Calculated properties

crystal & symmetry & case & functional & remark & result \\
\hline
MgZnO2 & Pmc21 & Bi on Mg's site, an ordered alloy, with the pure elements as reservoirs & rev-vdW-DF2 with HSE06 band edges & not checked against measurements & defect formation enthalpy with the Fermi energy at midgap 3.93 eV; ground-state defect charge for E$_{F}$ − E$_{V}$ = E$_{g}$/2 1 e \\
one Si atom on free-standing monolayer h-BN with a single B vacancy whose 3 rim atoms are replaced by O & - & - & transition-state theory on r2SCAN+rVV10 & not checked against measurements; bonds of the sheet break open; the atom probably desorbs more easily than it passes; rough, by a factor of ten or more; no tunnelling & log_10[k(25 °C)/s⁻¹] for crossing the sheet-penetration barrier from the site where it lands -23.3; log10 of the frequency factor in s⁻¹ for through-sheet crossing from the as-landed state at 25 °C 12.4; log_10[k(400 °C)/s⁻¹] for crossing the sheet-penetration barrier from the site where it lands -3.4; log10 of the frequency factor in s⁻¹ for through-sheet crossing from the as-landed state at 400 °C 12.4 \\
gas-phase dissociative electron attachment e⁻ + LaCl2(OtBu) → LaCl(OtBu) + Cl⁻ & - & - & ωB97M-V//ωB97X-D3(BJ) & not checked against measurements & thermodynamic threshold (T = 0 K) 1.81 eV \\
the aqueous cleavage of the Si-N bond of Si(OH)3-NHSi(OH)3 (a cluster model of silicon nitride) by H2PO4⁻ & - & 3 further explicit waters, etchant at 1 mol/L, associative path & r2SCAN-D4/SMD//B3LYP-D4 & this method missed its lab check & free energy of the pre-reaction complex with respect to the isolated reactants at 25 °C -21.4 kJ/mol; ΔG‡(TS1) vs. separated reactants (Si–O formation, 25 °C) 35.1 kJ/mol; ΔG of the adduct intermediate with respect to the separate reactants at 25 °C -9.6 kJ/mol; ΔG of TS2 vs. separated reactants (Si–N cleavage, 25 °C) -1.2 kJ/mol; ΔG(separated reactants → product complex) at 25 °C -57.4 kJ/mol \\
OH-terminated α-cristobalite SiO$_{2}$(101) with 4.9 single Si-OH groups per nm² & - & band of the O-H stretch of hydrogen-bonded OH bonded to Si (the 4th highest in wavenumber of 4 such; one mode per cell) at the reacting site before the step Si-O-H* + HfCl4 → Si-O-HfCl3* + HCl (earlier: SiCl4 binds at O-H and loses Cl as HCl, then H2O replaces the grafted group's Cl with OH, releasing HCl (three times)), 1.6 nm² cell & PBEsol & - & average length of the bonds undergoing the stretching vibration 1.005 Å \\
reaction H2O2* → 2 OH* on Rh(111) precovered with 1.9 (MeCp) per nm² & - & 1.57 nm² cell & rev-vdW-DF2 & not checked against measurements & Δ$_{r}$E for separately adsorbed species -2.77 eV \\
Si & Fd-3m & Cr replacing Si at a full screw dislocation, Burgers vector 1/2⟨110⟩, line along ⟨110⟩, core structure: glide set, reconstructed with a double period, one defect per 15.4 Å of line & HSE06 on r2SCAN geometries & not checked against measurements & thermodynamically stable defect charge state at the core, midgap Fermi level -1 e; thermodynamically stable defect charge state in bulk, midgap Fermi level 0.00 e; (0/-1) transition level above the bulk valence band maximum for the defect at the dislocation core 0.33 eV; ε(0/-1) − E$_{VBM}$ in the bulk 0.88 eV \\
AlSb (F-43m) with Te on 6.25% of the Sb sites (1.1×10²¹ cm⁻³) & - & periodic array of neutral dopants, at the undoped r2SCAN+rVV10 lattice, no spin-orbit coupling & TASK on r2SCAN geometries & not checked against measurements & energy shift of the top of the valence band on doping, with the cores of the host atoms lined up -0.110 eV; remaining spectral weight at the top of the valence band 97 %; Te-projected weight of the valence-band edge 2.5 %; CBM energy of the doped crystal relative to the pristine CBM, after alignment at the host cores -0.144 eV; conduction-band-edge spectral weight after doping 86 %; tellurium character of the conduction band edge 6.7 % \\
calcium and titanium co-doped zinc blende Al$_{0.75}$Sc$_{0.25}$N, 8.33 at.% Ca and 8.33 at.% Ti on the cation sublattice & - & stress-free, one quasi-random Al28Sc12Ti4Ca4N48 cell & r²SCAN & not checked against measurements & unit-cell edge length a 4.585 Å \\
pristine Pt(111) surface & - & reaction C5H5* + H* → CpH (ligand's removal by adsorbed hydrogen; following CpH → C5H5* + H*), 1.07 nm² cell & RPBE//r2SCAN+rVV10 & not checked against measurements; its electronic state is in doubt & reaction barrier 0.80 eV; ΔE‡_rev (adsorbed products) 0.86 eV; E$_{a}$,overall incl. desorption (largest energy increase from any state to a later one) 0.80 eV \\
monoclinic HfO$_{2}$ & - & complex of a Ca substitutional on Hf and a F substitutional on O (Ca$_{\mathrm{Hf}}$–F$_{\mathrm{O}}$), charge 0, spin 1/2, on the O site with 3 Hf at a mean 2.08 Å, about C1 symmetry, nucleus: Hf with 7 O at 2.02 to 2.34 Å, 2.04 Å from the atom with the most spin & HSE06 & this charge is never the stable one & site spin magnetisation (Voronoi-cell integration) -0.015 electrons; s contribution to the site's PAW-sphere spin magnetisation -0.001 electrons; atomic p spin population ρ$_{p}$ (PAW sphere) -0.001 electrons; integrated d spin density inside the atomic PAW sphere -0.015 electrons \\
gallium zinc oxide (amorphous, 1 Ga per 5 Zn) & - & O atom (neighbours Zn at 1.88 Å (which has 4 O), Zn at 1.90 Å (4 O), Zn at 1.90 Å (4 O)), defect-free, quenched sample 5, 1 eV broadening, energy scale calibrated to ZnO's measured peak & r2SCAN with half a core hole & such values missed their lab check; a learned potential made the glass & X-ray absorption onset E$_{onset}$ at the O K edge (0.25 Mb criterion) 531.33 eV; center of gravity of the O K-edge absorption from 528 to 548 eV 538.99 eV; oxygen K-edge absorption peak energy (1st of 3 peaks) 536.1 eV; O K-edge photoabsorption peak location (no. 2 of 3) 538.4 eV; O K-edge XANES peak position (peak 3 of 3) 546.3 eV \\
Pd$_{2}$Al$_{3}$ intermetallic & P-3m1 & isolated 3.1 nm thick (0001) slab, 30 atomic layers, both faces Al-terminated and cut 1.02 Å above the next Pd layer, 300 K, current along [11-20] & PBEsol + non-self-consistent spin-orbit coupling on rescaled r2SCAN geometries & not checked against measurements & ballistic-limit G/W (chemical potential shift Δμ = -0.2 eV) 22.6 G₀/nm; ballistic-limit G/W (chemical potential shift Δμ = -0.1 eV) 22.9 G₀/nm; ballistic-limit G/W (chemical potential shift Δμ = +0.1 eV) 20.0 G₀/nm; ballistic-limit G/W (chemical potential shift Δμ = +0.2 eV) 20.4 G₀/nm \\
the reaction SiH2Cl2* → SiH2Cl* + Cl* on Si-terminated C54-TiSi2(111) precovered with 5.9 I per nm² & - & 1.36 nm² cell & RPBE//rev-vdW-DF2 & the surface itself rearranges; the layer rearranges into a lower form than its reference; the layer has a lower arrangement that the search missed; counts from the reactant's rearranged layer; the saddle is mainly another motion than the bond's breaking; the reactant is unbound in this method, so this means little & activation energy (E$_{a}$) relative to the adsorbed reactant state 1.92 eV \\
gaseous SnMe3(CH2tBu) & - & name: trimethyl(neopentyl)tin & binary-encounter-Bethe (BEB) theory on G0W0 levels//ωB97X-D3(BJ) & not checked against measurements & Maxwellian electron-impact ionization rate coefficient at T$_{e}$ = 2 eV 7e-16 m³/s; Maxwellian electron-impact ionization rate coefficient at T$_{e}$ = 3 eV 5.9e-15 m³/s; Maxwellian electron-impact ionization rate coefficient at T$_{e}$ = 5 eV 4e-14 m³/s; Maxwellian electron-impact ionization rate coefficient at T$_{e}$ = 10 eV 2.1e-13 m³/s \\
amorphous In-Ga oxide (In:Ga = 1:1) & - & In atom (with a share of the trapped electrons; neighbours O at 2.12, 2.20, 2.25, 2.40 and 2.59 Å; nearest metal In at 2.70 Å; 2.92 Å from the defect) at interstitial H (charge -1; as a hydroxyl; nearest metals Ga at 2.3 Å, Ga at 2.6 Å, In at 2.6 Å, In at 2.9 Å and Ga at 3.1 Å) & r²SCAN & a learned potential made the glass; metals trap two of the electrons, and in HSE06 such forms are almost never as stable as charge +1; includes a lasting rearrangement of the glass & n$_{s}$(defect) − n$_{s}$(no defect) within the same atom's sphere 0.14 \\
diamond (C) & - & complex of a substitutional B atom and a substitutional Ge atom (B$_{\mathrm{C}}$–Ge$_{\mathrm{C}}$), charge 0, spin 1/2, about C3v symmetry, nucleus: C with 4 C at 1.52 to 1.55 Å, 5.35 Å from the atom with the most spin, mean of 3 alike & r2SCAN on HSE06 geometries & - & site spin magnetisation (Voronoi-cell integration) 0.007 electrons \\
gallium zinc oxide (amorphous, 2 Ga per 1 Zn) & - & O atom (of a hydroxyl; neighbours Ga at 1.91 Å (which has 5 O), Zn at 1.93 Å (4 O); H at 0.984 Å; 0.98 Å from the defect) at interstitial H (charge +1; as a hydroxyl; nearest metals Ga at 2.4 Å, Ga at 2.5 Å, Zn at 2.5 Å, Ga at 2.6 Å and Ga at 3.4 Å), 1 eV broadening, energy scale calibrated to ZnO's measured peak & r2SCAN with half a core hole & such values missed their lab check; a learned potential made the glass; includes a lasting rearrangement of the glass & X-ray absorption onset E$_{onset}$ at the O K edge (0.25 Mb criterion) 534.10 eV; center of gravity of the O K-edge absorption from 528 to 548 eV 540.74 eV; oxygen K-edge absorption peak energy (1st of 4 peaks) 538.3 eV; O K-edge photoabsorption peak location (no. 2 of 4) 540.6 eV; O K-edge XANES peak position (peak 3 of 4) 542.6 eV; location of the 4th of 4 maxima in the O K-edge absorption cross-section 546.3 eV \\
indium gallium oxide (amorphous, 3 In per 1 Ga) & - & O atom (bonded to 2 In and 1 Ga at 2.04 to 2.22 Å), defect-free, quenched sample 8 & r2SCAN with semicore states & such values missed their lab check; a learned potential made the glass & ¹⁷O NMR quadrupolar coupling parameter C_Q 5.03 MHz \\
surface reaction SiCl$_{4}$_ad → SiCl$_{3}$_ad + Cl_ad on Si-terminated WSi$_{2}$(112) (tetragonal phase) in the presence of 7.2 coadsorbed N per nm² & - & 1.24 nm² cell & r2SCAN+rVV10//rev-vdW-DF2 & the same calculation in rev-vdW-DF2 missed its lab check on clean surfaces' barriers; the surface itself rearranges; the barrier may be too high, as the path starts above the reactants' lowest state; the saddle has no imaginary mode on a rigid slab; the layer rearranges into a higher form than its reference, and a lower one may exist & activation energy (E$_{a}$) relative to the adsorbed reactant state 1.57 eV; E$_{a}$,rev (from separately adsorbed products) 2.86 eV \\
a-Si$_{3}$N$_{4}$ with F and NH in a rearranged structure, after HF adsorption at 0.9 per nm² & - & removal of one surface atom as SiF4(g), 1.16 nm² cell & RPBE//r2SCAN+rVV10 & not checked against measurements; a rebuilt layer, which a real surface needn't reach; an upper bound; one patch of a glass that a learned potential made & energy of removal at the most favourable site found, using surface ligands where any are needed 5.46 eV \\
anatase (O$_{2}$Ti) & - & Fe substitutional on Ti (Fe$_{\mathrm{Ti}}$), net spin 4 μB at charge +2 and 3 μB at charge +1 & HSE06 & the same atoms are lower as another defect; the spin is unsure & mass-weighted atomic displacement between the relaxed +2 and +1 charge states 2.20 amu^½ Å; largest atom displacement on changing charge state, +2/+1 0.22 Å \\
W & Im-3m & ordered alloy formed by replacing 1 out of every 16 W atoms with Ru, neutral W15Ru cell of symmetry Pm-3m, in tension along [100], other stresses relaxed & r²SCAN & - & E$_{strain}$ at tensile strain ε = 1% 1.9 meV atom⁻¹; E$_{strain}$ at tensile strain ε = 2.5% 11.8 meV atom⁻¹; E$_{strain}$ at tensile strain ε = 5% 44.3 meV atom⁻¹; E$_{strain}$ at tensile strain ε = 7.5% 92.5 meV atom⁻¹; E$_{strain}$ at tensile strain ε = 10% 151.2 meV atom⁻¹; E$_{strain}$ at tensile strain ε = 12.5% 214.6 meV atom⁻¹ \\
monoclinic ZrO2 & P21/c & Si on Zr's site next to interstitial O, charge +1, spin 1/2, about C1 symmetry, nucleus: O with 3 Zr at 2.05 to 2.12 Å, 2.54 Å from the atom with the most spin & r2SCAN on HSE06 geometries & - & nuclear quadrupole coupling constant of ¹⁷O 2.21 MHz; site spin magnetisation (Voronoi-cell integration) 0.022 electrons \\
indium zinc oxide (amorphous, 1 In per 5 Zn) & - & H atom (neighbours Zn at 1.76 Å (which has 3 O), Zn at 1.78 Å (3 O), Zn at 1.88 Å (3 O); nearest O at 2.70 and 2.79 Å) at an O vacancy holding one H (charge -1; as H on metal; the missing O was bonded to 4 Zn; nearest metals Zn at 1.9 Å, Zn at 1.9 Å, Zn at 2.0 Å, Zn at 2.5 Å and In at 3.0 Å) & HSE06 on r2SCAN geometries & such values missed their lab check, which had only other elements; a learned potential made the glass; it may ionize in a larger cell; metals trap two of the electrons, and in HSE06 such forms are almost never as stable as charge +1 & ²H quadrupole coupling constant C_Q 0.040 MHz; electric-field-gradient (EFG) asymmetry η 0.82 \\
indium gallium oxide (amorphous, 2 In per 1 Ga) & - & O atom (bonded to 1 In and 2 Ga at 1.85 to 2.30 Å), defect-free, quenched sample 5 & LAK on r2SCAN geometries & such values missed their lab check; a learned potential made the glass & ¹⁷O NMR quadrupolar coupling parameter C_Q 4.69 MHz \\
gas-phase reaction Ti(NCO)(OMe)3 → Ti(OMe)3 + NCO & - & - & PBE0-D3(BJ) & not checked against measurements & entropy of reaction at 298 K and 1 bar 181 J/(mol K) \\
gas-phase dissociation WCl5(OtBu)⁻ → WCl5⁻ + OtBu & - & - & ωB97M-V//ωB97X-D3(BJ) & not checked against measurements; far from the other functionals & energy change on dissociation at 0 K 3.17 eV \\
the reaction Al(acac)(CH3)2* → Al(CH3)2* + acac* on Mo(111) & - & acac: acetylacetonate & rev-vdW-DF2 & - & Al-O bond length in the transition state (breaking bond) 2.89 Å; rigid-slab imaginary frequency at the first-order saddle point, given as a positive number 58 cm-1; ZPE correction to the forward barrier 0.01 eV \\
HO$_{2}$⁻-induced Zr–O scission in Zr(OH)$_{3}$-OZr(OH)$_{3}$ (a cluster mimicking ZrO$_{2}$) in aqueous medium via a pathway that preserves the reagent's O–O bond & - & 3 further explicit waters, etchant at 1 mol/L, an alternative to the lowest path found, a path on which the metal first binds the new group & r2SCAN-D4/SMD//B3LYP-D4 & this method missed its lab check; the metal has fewer neighbors than in many solids, so may react far more easily than its film; the metal may hold too few waters; ωB97M-V's barriers on metals are below measured ones; forms with a further bridge, which can be much lower, were left out & Gibbs free energy barrier at 25 °C (largest rise from the reactants or any preceding minimum) 34.4 kJ/mol \\
metal–insulator–metal stack (P42/nmc ZrO$_{2}$ (100) film, TaN (111) electrodes with Ta termination, short-circuited) & - & 8 cation planes thick, clamped to the polar phase's lattice, pseudocubic indices, fourfold axis in the plane along the polar phase's long axis, rock-salt TaN strained to fit the film, abrupt single-domain model & PBEsol with a finer k-mesh on r2SCAN+rVV10 geometries & not checked against measurements; an electrode reconstructed; an electrode reconstructed in the reference capacitor & relative energy (same capacitor with a polar film = 0) 4 meV per formula unit \\
(111) surface of iridium with 25% of its fcc hollows occupied by oxygen in a 2×2 superstructure & - & surface O atom (bonded to Ir, and to Ti of the adsorbate; 0.8 Å above the adsorbate-free surface's top heavy atom) beside intact adsorbed TiI4, coverage 0.98 per nm² & r2SCAN+rVV10 & at best metastable, as a reacted form is lower; a bond of the surface opens & bonded O–Ir distance 2.02 Å; O(surface)-Ti(adsorbate) bond distance 1.73 Å \\